DFT results

gaseous CHFClBr, name: bromochlorofluoromethane by ωB97M-V//ωB97X-D3(BJ) → Br 4p character of the added electron's orbital in the dissociated anion 90 %, C 2p character of the added electron's orbital in the dissociated anion 6 %, √⟨r²⟩ for the orbital holding the added electron in the fragmented anion 1.7 Å